{"compound": "HfZr2CN2", "space_group": "P-3m1, trigonal", "system": "neutral N on the C site, cell size N_atoms = 24", "method": "GGA-PBEsol", "average outward movement of the atoms coordinating the defect site [angstrom]": 0.006, "maximum change in position of a host atom [angstrom]": 0.019}
{"compound": "W2V2S5Te3", "space_group": "Cm", "system": "neutral V vacancy (site 2 of 2), 24-atom cell", "method": "PBE+D3(BJ)", "average outward movement of the atoms coordinating the defect site [angstrom]": -0.076, "maximum change in position of a host atom [angstrom]": 0.263}
{"compound": "In4Ga3P6As", "space_group": "Cm, monoclinic", "system": "neutral P on the In site (site 3 of 4), cell size N_atoms = 28", "method": "r²SCAN", "average outward movement of the atoms coordinating the defect site [angstrom]": -0.111, "maximum change in position of a host atom [angstrom]": 0.292}
{"compound": "HfNbC2", "space_group": "P4/mmm, tetragonal", "system": "neutral Nb on the Hf site, cell size N_atoms = 32", "method": "GGA-PBEsol", "average outward movement of the atoms coordinating the defect site [angstrom]": -0.019, "maximum change in position of a host atom [angstrom]": 0.020}
{"compound": "Ba2IrO4", "space_group": "I4/mmm, tetragonal", "system": "neutral O-site vacancy (next to 2 Ir), cell size N_atoms = 35", "method": "r²SCAN", "average outward movement of the atoms coordinating the defect site [angstrom]": -0.159, "maximum change in position of a host atom [angstrom]": 0.207}
{"compound": "ordered Ga0.25Al0.75As0.75Sb0.25", "space_group": "R3m, rhombohedral", "system": "neutral As on the Al site, cell size N_atoms = 32", "method": "r²SCAN", "average outward movement of the atoms coordinating the defect site [angstrom]": 0.125, "maximum change in position of a host atom [angstrom]": 0.195}
{"compound": "GaAl6P7", "space_group": "Cm, monoclinic", "system": "neutral P-site vacancy (site 1 of 7), cell size N_atoms = 42", "method": "r²SCAN", "average outward movement of the atoms coordinating the defect site [angstrom]": -0.183, "maximum change in position of a host atom [angstrom]": 0.386}
{"compound": "HfSnO4", "space_group": "P21/m", "system": "neutral O vacancy (next to 1 Hf and 3 Sn), 24-atom cell", "method": "DFT-LDA", "average outward movement of the atoms coordinating the defect site [angstrom]": 0.066, "maximum change in position of a host atom [angstrom]": 0.479}
{"compound": "Zn2SSe", "space_group": "P3m1", "system": "neutral Se vacancy (site 2 of 3), 36-atom cell", "method": "GGA-PBEsol", "average outward movement of the atoms coordinating the defect site [angstrom]": -0.330, "maximum change in position of a host atom [angstrom]": 0.501}
{"compound": "Mg2AuCu3", "space_group": "R-3m, rhombohedral", "system": "neutral Au on the Cu site, in-plane biaxial strain of -0.75%, (0001) orientation (pseudocubic {111}), 24-atom simulation cell", "method": "GGA-PBE", "average outward movement of the atoms coordinating the defect site [angstrom]": 0.049, "maximum change in position of a host atom [angstrom]": 0.115}
{"compound": "Mg3H4O5", "space_group": "P-3m1", "system": "neutral Mg vacancy (site 2 of 2), 48-atom cell", "method": "rev-vdW-DF2", "average outward movement of the atoms coordinating the defect site [angstrom]": 0.168, "maximum change in position of a host atom [angstrom]": 0.279}
{"compound": "In2PSb", "space_group": "R3m", "system": "neutral P-on-Sb antisite, 28-atom cell", "method": "GGA-PBEsol", "average outward movement of the atoms coordinating the defect site [angstrom]": -0.199, "maximum change in position of a host atom [angstrom]": 0.201}
{"compound": "cubic perovskite CsCdF3", "system": "neutral Cd-site vacancy, cell size N_atoms = 40", "method": "GGA-PBE", "average outward movement of the atoms coordinating the defect site [angstrom]": 0.200, "maximum change in position of a host atom [angstrom]": 0.200}
{"compound": "ordered AlP0.5As0.5", "space_group": "P3m1, trigonal", "system": "neutral As on the Al site (next to 1 As and 3 P), cell size N_atoms = 32", "method": "GGA-PBE", "average outward movement of the atoms coordinating the defect site [angstrom]": 0.115, "maximum change in position of a host atom [angstrom]": 0.118}
{"compound": "Ca4Al6O13", "space_group": "I-43m, cubic", "system": "neutral Ca-site vacancy, cell size N_atoms = 46", "method": "GGA-PBE", "average outward movement of the atoms coordinating the defect site [angstrom]": 0.215, "maximum change in position of a host atom [angstrom]": 0.587}
{"compound": "TaMo2CuAl7", "space_group": "Cm, monoclinic", "system": "neutral Mo-site vacancy (next to 9 Al and 3 Cu), cell size N_atoms = 33", "method": "GGA-PBEsol", "average outward movement of the atoms coordinating the defect site [angstrom]": -0.038, "maximum change in position of a host atom [angstrom]": 0.233}
{"compound": "HfZrTiN3", "space_group": "P3m1, trigonal", "system": "neutral Hf-site vacancy, cell size N_atoms = 24", "method": "GGA-PBEsol", "average outward movement of the atoms coordinating the defect site [angstrom]": 0.088, "maximum change in position of a host atom [angstrom]": 0.115}
{"compound": "TiZrCN", "space_group": "R3m, rhombohedral", "system": "neutral Ti-site vacancy, cell size N_atoms = 28", "method": "r²SCAN", "average outward movement of the atoms coordinating the defect site [angstrom]": 0.135, "maximum change in position of a host atom [angstrom]": 0.152}
{"compound": "tungstenite (WS2)", "space_group": "P63/mmc, hexagonal", "system": "neutral W-site vacancy, cell size N_atoms = 24", "method": "rev-vdW-DF2", "average outward movement of the atoms coordinating the defect site [angstrom]": 0.006, "maximum change in position of a host atom [angstrom]": 0.079}
{"compound": "ordered Ge0.4Si0.6", "space_group": "Cm, monoclinic", "system": "neutral Ge-site vacancy (next to 4 Si), cell size N_atoms = 30", "method": "GGA-PBE", "average outward movement of the atoms coordinating the defect site [angstrom]": -0.216, "maximum change in position of a host atom [angstrom]": 0.260}
{"compound": "matlockite PbFCl", "system": "neutral F-site vacancy, cell size N_atoms = 24", "method": "GGA-PBE", "average outward movement of the atoms coordinating the defect site [angstrom]": -0.020, "maximum change in position of a host atom [angstrom]": 0.174}
{"compound": "Ga6P2AsSb3", "space_group": "P3m1", "system": "neutral Ga vacancy (site 6 of 6), 36-atom cell", "method": "GGA-PBEsol", "average outward movement of the atoms coordinating the defect site [angstrom]": -0.486, "maximum change in position of a host atom [angstrom]": 2.019}
{"compound": "Cd8SSeTe6", "space_group": "Pmm2", "system": "neutral Cd vacancy (next to 2 Se and 2 Te), 32-atom cell", "method": "GGA-PBE", "average outward movement of the atoms coordinating the defect site [angstrom]": -0.211, "maximum change in position of a host atom [angstrom]": 0.304}
{"compound": "ThCr2Si2-type BaPd2As2", "system": "neutral Pd-site vacancy, cell size N_atoms = 25", "method": "r²SCAN", "average outward movement of the atoms coordinating the defect site [angstrom]": 0.078, "maximum change in position of a host atom [angstrom]": 0.113}
{"compound": "GeSiCSn", "space_group": "P3m1, trigonal", "system": "neutral Sn on the Ge site, cell size N_atoms = 36", "method": "GGA-PBE", "average outward movement of the atoms coordinating the defect site [angstrom]": 0.102, "maximum change in position of a host atom [angstrom]": 0.140}
{"compound": "Zn6STe5", "space_group": "P-4m2, tetragonal", "system": "neutral Zn-site vacancy (site 2 of 3), cell size N_atoms = 24", "method": "r²SCAN", "average outward movement of the atoms coordinating the defect site [angstrom]": -0.127, "maximum change in position of a host atom [angstrom]": 0.139}
{"compound": "WMo2VS8", "space_group": "Pmm2, orthorhombic", "system": "neutral vanadium on the Mo site (site 2 of 2), cell size N_atoms = 24", "method": "PBE+D3(BJ)", "average outward movement of the atoms coordinating the defect site [angstrom]": -0.048, "maximum change in position of a host atom [angstrom]": 0.049}
{"compound": "Ba2CaPbNb4O12", "space_group": "Fmmm, orthorhombic", "system": "neutral Pb on the Ba site, cell size N_atoms = 40", "method": "r²SCAN", "average outward movement of the atoms coordinating the defect site [angstrom]": 0.004, "maximum change in position of a host atom [angstrom]": 0.240}
{"compound": "ordered BiSbSe1.5Te1.5", "space_group": "Cm, monoclinic", "system": "neutral Sb-site vacancy (site 2 of 2), cell size N_atoms = 30", "method": "PBE+D3(BJ)", "average outward movement of the atoms coordinating the defect site [angstrom]": -0.032, "maximum change in position of a host atom [angstrom]": 0.138}
{"compound": "ordered PtGe0.25Si0.75", "space_group": "Pmc21, orthorhombic", "system": "neutral Si on the Ge site, cell size N_atoms = 32", "method": "GGA-PBE", "average outward movement of the atoms coordinating the defect site [angstrom]": -0.051, "maximum change in position of a host atom [angstrom]": 0.096}
{"compound": "Hf4Ni4PbSi3", "space_group": "P-43m, cubic", "system": "neutral Hf-site vacancy (site 1 of 2), cell size N_atoms = 24", "method": "GGA-PBEsol", "average outward movement of the atoms coordinating the defect site [angstrom]": -0.165, "maximum change in position of a host atom [angstrom]": 0.165}
{"compound": "GaAl3P2Sb2", "space_group": "P-4m2", "system": "neutral Ga vacancy, 32-atom cell", "method": "GGA-PBE", "average outward movement of the atoms coordinating the defect site [angstrom]": -0.379, "maximum change in position of a host atom [angstrom]": 0.388}